Computed values

gas-phase dissociative ionization e⁻ + HCOOMe → O2CH⁺ (rearranged) + CH3 + 2 e⁻, parent molecule: methyl formate; CCSD(T)//ωB97X-D3(BJ); thermodynamic threshold energy at 0 K: 11.32 eV
gas-phase dissociative electron attachment e⁻ + Cu(acac) → Cu⁻ + acac, acac: acetylacetonato; ωB97M-V//ωB97X-D3(BJ) (remark: not checked against measurements); thermodynamic threshold energy at 0 K: 2.32 eV
the gas-phase dissociative ionization e⁻ + Cr(acac)3 → Cr(acac)2⁺ + acac + 2 e⁻, acac: acetylacetonato; r2SCAN-D4//ωB97X-D3(BJ) (remark: not checked against measurements); thermodynamic threshold energy at 0 K: 9.77 eV
gas-phase dissociative electron attachment e⁻ + AlMe2(NiPr2) → AlMe(NiPr2)⁻ + CH3; r2SCAN-D4//ωB97X-D3(BJ) (remark: not checked against measurements); thermodynamic threshold energy at 0 K: 2.44 eV
gas-phase DI channel e⁻ + YCl$_{2}$Br → 2e⁻ + YCl$_{2}$⁺ + Br; PBE0-D3(BJ)//ωB97X-D3(BJ) (remark: not checked against measurements); thermodynamic threshold energy at 0 K: 11.18 eV
gas-phase ion-pair formation e⁻ + ZnEt(SMe) → Zn(SMe)⁻ + C2H5⁺ + e⁻; PBE0-D3(BJ)//ωB97X-D3(BJ) (remark: not checked against measurements); thermodynamic threshold energy at 0 K: 9.28 eV
dissociative electron attachment to gas-phase PbI$_{3}$ yielding PbI$_{2}$⁻ + I; ωB97M-V//ωB97X-D3(BJ) (remark: not checked against measurements); thermodynamic threshold energy at 0 K: -1.51 eV
electron-impact fragmentation of C$_{2}$H$_{5}$Cl gas into the cation C$_{2}$H$_{5}$⁺ and the atomic anion Cl⁻, parent molecule: chloroethane; CCSD(T)//ωB97X-D3(BJ) (remark: not checked against measurements); thermodynamic threshold energy at 0 K: 8.12 eV
gas-phase ion-pair process e⁻ + Rh(O$_{2}$CH)$_{2}$ → Rh(O$_{2}$CH)⁺ + O$_{2}$CH⁻ + e⁻; CCSD(T)//ωB97X-D3(BJ) (remark: not checked against measurements); thermodynamic threshold energy at 0 K: 8.95 eV
gas-phase dissociative electron attachment e⁻ + AlH2Et → AlHEt + H⁻; B2GP-PLYP-D3(BJ)//ωB97X-D3(BJ) (remark: not checked against measurements); thermodynamic threshold energy at 0 K: 3.00 eV
dissociative electron attachment to gas-phase C$_{6}$F$_{12}$O producing CF$_{3}$CFC(O)CF$_{2}$CF$_{3}$⁻ and CF$_{3}$, parent molecule: perfluoro(2-methyl-3-pentanone); ωB97M-V//ωB97X-D3(BJ) (remark: not checked against measurements); thermodynamic threshold energy at 0 K: 0.10 eV
the gas-phase ion-pair formation e⁻ + OF2 → OF⁺ + F⁻ + e⁻; r2SCAN-D4//ωB97X-D3(BJ) (remark: not checked against measurements); thermodynamic threshold energy at 0 K: 10.93 eV
gas-phase electron-impact dissociative ionization e + HfCl(OH)$_{3}$ → HfCl(OH)$_{2}$⁺ + OH + 2e; r2SCAN-D4//ωB97X-D3(BJ) (remark: not checked against measurements); thermodynamic threshold energy at 0 K: 12.48 eV
gas-phase ion-pair formation e⁻ + InH2(NMe3) → InH2⁻ + NMe3⁺ + e⁻; PBE0-D3(BJ)//ωB97X-D3(BJ) (remark: not checked against measurements); thermodynamic threshold energy at 0 K: 6.99 eV
the gas-phase dissociative ionization e⁻ + BH3(PH3) → BH3⁺ + PH3 + 2 e⁻; PBE0-D3(BJ)//ωB97X-D3(BJ) (remark: not checked against measurements); thermodynamic threshold energy at 0 K: 12.90 eV
gas-phase dissociative ionization e⁻ + SiMe2(SMe) → SiMe2⁺ + SMe + 2 e⁻; ωB97M-V//ωB97X-D3(BJ) (remark: not checked against measurements); thermodynamic threshold energy at 0 K: 10.30 eV